DFT results

Compound & Symmetry & System & Theory & Remark & Result \\
\hline
a single Mo adatom at a B step (with a triangular microfacet) of Au(111) & - & - & r²SCAN+rVV10 & this method missed its lab check on metal adatoms; the adatom is metastable, as it's lower once it enters or rearranges the surface & ΔE_ads at the bottom of the step, from the free atom (negative for exothermic adsorption) -3.439 eV \\
monoclinic (P21/c) Hf0.5Zr0.5O2 with Al on 12.5% of the cation sites and Ta on 12.5% of the cation sites & - & stress-free, one quasi-random Hf12Zr12Al4Ta4O64 cell & DFT-PBEsol & not checked against measurements & computed E_g (counting any defect levels) 3.35 eV \\
TiO₂:Sc,Mo (α-PbO₂ type, 2 Sc_Ti + 1 Mo_Ti per 8 f.u.) & - & lowest arrangement found, stress-free & HSE06 on r²SCAN+rVV10 geometries & the same calculation in r2SCAN+rVV10 missed its lab check; these methods wrongly put other TiO2 phases below rutile; the α-PbO2-type cell's phonons weren't tested & energy difference ΔE relative to the rutile structure -25.2 meV per formula unit \\
orthorhombic In₂AuNa & Cmcm, No. 63 & r2SCAN structure, axes a < c < b & r²SCAN + spin-orbit coupling + Boltzmann transport with a constant mean free path & not checked against measurements & orbital MR (B ⊥ I, Bλ = 100 T nm, three-axis average) 2.9 %; orbital MR (B ⊥ I, Bλ = 1000 T nm, three-axis average) 69 %; orbital contribution to the longitudinal magnetoresistance at Bλ = 100 T nm, averaged over x, y and z 1.0 %; orbital contribution to the longitudinal magnetoresistance at Bλ = 1000 T nm, averaged over x, y and z 21 % \\
Si(100)-(2×1) slab fully H-capped at the dimers, one H per dimer atom & - & etch step H2O2(g) → H2O (near the surface, with no covalent bond to it) + O (on the site's own Si and its neighbour Si), with the surface's Si-Si (the named bond) parted (the first reaction of H2O2 near the Si-Si dimer bond of (*Si)2(*SiH)Si(OH)), 1.18 nm² cell & transition-state theory on r²SCAN+rVV10 & this method missed its lab check on barriers; another bond may react more easily & log10 of the pseudo-first-order rate constant in s⁻¹ per free site, from the gas at 1 Torr and 25 °C -2.3; log10 of the pseudo-first-order rate constant in s⁻¹ per free site, from the gas at 1 Torr and 250 °C -0.7; log10 of the pseudo-first-order rate constant in s⁻¹ per free site, from the gas at 1 Torr and 600 °C 0.4; log10 k (k in s⁻¹) at 25 °C, starting from the adsorbed state 2.0; log10 k (k in s⁻¹) at 250 °C, starting from the adsorbed state 6.2; log10 k (k in s⁻¹) at 600 °C, starting from the adsorbed state 8.4 \\
substitutional defect Ge_Ga in an unsupported GaS sheet one monolayer thick & - & - & r²SCAN+rVV10 & a lower bound, as the guest's own compounds aren't counted; not checked against measurements & formation energy at q = 0 under gallium-rich conditions with diamond-cubic germanium as the Ge source 2.20 eV; formation energy at q = 0 under sulfur-rich conditions with diamond-cubic germanium as the Ge source 0.74 eV \\
α-cristobalite SiO2(101) with 4.9 single silanols per nm² & - & etch step (*O)3SiBr + H2O(g) → (*O)2SiBr(OH) + *OH (H2O breaking the Si-O back bond), 1.63 nm² cell & transition-state theory on HSE06-D3(BJ)//r²SCAN+rVV10 & r2SCAN+rVV10 missed its lab check on barriers; a lower path may exist & common logarithm of the rate in s⁻¹ per empty site for crossing the barrier from the gas at 1 Torr and 25 °C -20.1; common logarithm of the rate in s⁻¹ per empty site for crossing the barrier from the gas at 1 Torr and 250 °C -10.7; common logarithm of the rate in s⁻¹ per empty site for crossing the barrier from the gas at 1 Torr and 600 °C -5.6; log₁₀ of the surface reaction rate constant k (s⁻¹) from the adsorbed state at 25 °C -19.0; log₁₀ of the surface reaction rate constant k (s⁻¹) from the adsorbed state at 250 °C -5.8; log₁₀ of the surface reaction rate constant k (s⁻¹) from the adsorbed state at 600 °C 1.2 \\
subsurface interstitial O under the Ni-terminated δ-Ni2Si(100) surface & - & axes b < a < c, the most weakly bound atom of an adsorbed layer of 5.7 O atoms/nm² (3 per cell), with the others left on the surface, most stable site up to 2.15 Å deep & BEEF-vdW on rescaled rev-vdW-DF2 geometries & the same calculation in rev-vdW-DF2 missed its lab check on pure metals; reference state: metastable, as a structure with a displaced host atom lies lower & relative energy vs. surface O 1.28 eV \\
unimolecular gas-phase decomposition of MoF₅(NCO) to MoF₅ + NCO & - & - & r²SCAN-D4//ωB97X-D3(BJ) & not checked against measurements & BDE(0 K) 2.84 eV \\
gaseous GeCl3(OtBu) & - & name: (tert-butoxy)trichlorogermane & binary-encounter-Bethe (BEB) theory on Hartree-Fock orbitals with an ωB97M-V threshold & not checked against measurements & Maxwellian-averaged ionization rate coefficient at an electron temperature of 2 eV 2.4e-16 m³/s; Maxwellian-averaged ionization rate coefficient at an electron temperature of 3 eV 2.7e-15 m³/s; Maxwellian-averaged ionization rate coefficient at an electron temperature of 5 eV 2.2e-14 m³/s; Maxwellian-averaged ionization rate coefficient at an electron temperature of 10 eV 1.4e-13 m³/s \\
the aqueous conversion of [Mn(C3H4N2)(OH)(H2O)4]⁺ (distorted octahedral, sextet, ligand bound by 1 ring N, protonated at ring N) to [Mn(C3H4N2)(OH)(H2O)3]⁺ (trigonal bipyramidal, sextet, ligand bound by 1 ring N, protonated at ring N) & - & balanced by liquid water; ligand, in any protonation state: imidazole & ωB97M-V/SMD//B3LYP-D4 with no outer waters & not checked against measurements & Gibbs energy change under standard-state conditions at 25 °C -7.3 kJ/mol \\
amorphous Si3N4 with 4.3 NH2 and 4.3 NH per nm² & - & Mo(CO)6 adsorbed on a full inhibitor layer of methanesulfonic acid (bound by MeSO3H + NH2* → CH3SO3* + NH3; 3.4 per nm²), 1.16 nm² cell & transition-state theory on optB88-vdW//r²SCAN+rVV10 & not checked against measurements; one patch of a glass that a learned potential made; the slab has a lower form; with estimated vibrations & activation energy of non-dissociative desorption at 250 °C (Arrhenius) 0.68 eV; decadic logarithm of the molecular desorption rate constant in s⁻¹ at 150 °C 8.3; decadic logarithm of the molecular desorption rate constant in s⁻¹ at 250 °C 9.9; decadic logarithm of the molecular desorption rate constant in s⁻¹ at 350 °C 10.9 \\
anatase TiO2 with 1 Mg for Ti and 2 Ta for Ti in 8 formula units & - & lowest arrangement found, stress-free, space group Cm & HSE06 on r²SCAN+rVV10 geometries & not checked against measurements & computed E_g 3.69 eV \\
tetragonal ZrO₂ in P42/nmc with Y at 6.25% and Ti at 3.12% of the cation sites and O vacancies at 1.56% of the O sites for charge neutrality & - & stress-free, one quasi-random Zr29Y2TiO63 cell & DFT-HSE06 & not checked against measurements & shortest lattice parameter of the pseudocubic cell 5.092 Å; pseudocubic lattice parameter b_pc, with a_pc ≤ b_pc ≤ c_pc 5.092 Å; longest pseudocubic lattice parameter 5.172 Å \\
Al₀.₂₅Ga₀.₇₅N grown pseudomorphically on GaN(0001) & - & Ga atom (bonded to 3 N at 1.96 to 2.00 Å; 1.9 Å from the defect's centre; 1.6 Å into the GaN from the interface at the N face (000-1) of GaN) at an N vacancy (charge 0; spin moment 1 μB; 0.9 Å into the GaN from the interface at the N face (000-1) of GaN) in a stack & HSE06 ΔSCF & atoms' shifts narrowly missed their lab check; one small model of the interface; the alloy is an ordered stand-in; the mean of any spin-split line & Ga 2p XPS chemical shift relative to the average binding energy inside defect-free GaN -0.29 eV \\
the aqueous conversion of [Ba(C2H4O7P2)(H2O)6]²⁻ (distorted capped square antiprismatic, singlet, ligand bound by 3 phosphoryl O, protonated at alcohol O) to [Ba(C2H5O7P2)(OH)(H2O)6]²⁻ (tricapped trigonal prismatic, singlet, ligand bound by 2 phosphoryl O, protonated at alcohol O and phosphoryl O) & - & balanced by liquid water; ligand, in any protonation state: 1-hydroxyethane-1,1-diphosphonate & r²SCAN-D4/SMD//B3LYP-D4 with no outer waters & not checked against measurements & Gibbs energy change under standard-state conditions at 25 °C 16.4 kJ/mol \\